DFT results

Task: estimate the RPBE on rescaled r2SCAN geometries result for one B atom captured by the Si monovacancy in CoSi2 (Fm-3m) (remark: not checked against measurements; the lowest interstitial has a host atom off its site, which may take a high barrier to reach; in the undisturbed crystal it would dissolve less, bind to vacancies much more strongly and perhaps move faster).
Answer: log₁₀ cv for 50% B trapping at 100 °C (cv in vacancies per host atom) -16.7, log₁₀ cv for 50% B trapping at 400 °C (cv in vacancies per host atom) -9.4 and log₁₀ cv for 50% B trapping at 800 °C (cv in vacancies per host atom) -5.9

Task: estimate the r2SCAN+rVV10 on rescaled r2SCAN geometries result for one B atom captured by the Al monovacancy in AuAl2 (Fm-3m) (remark: not checked against measurements; the lowest interstitial has a host atom off its site, which may take a high barrier to reach).
Answer: log₁₀ cv for 50% B trapping at 100 °C (cv in vacancies per host atom) -30.8, log₁₀ cv for 50% B trapping at 400 °C (cv in vacancies per host atom) -17.2 and log₁₀ cv for 50% B trapping at 800 °C (cv in vacancies per host atom) -10.8